Within evGW@r2SCAN, In2BiSbS6 [Pmn21] (-0.75% biaxial strain in the (100) plane) is found to have a computed band gap of 2.5 eV.

Sr2InO3F [P4/nmm] was studied in optB86b-vdW, where its computed band gap equals 2.1 eV.